Calculated properties

Task: estimate the rev-vdW-DF2 result for BH<sub>3</sub> adsorbed on Ir(111) already carrying 13.6 F adatoms per square nanometre (1.03 nm² cell) (remark: this method missed its lab check on clean surfaces).
Answer: E<sub>ad</sub> (negative = bound) -0.18 eV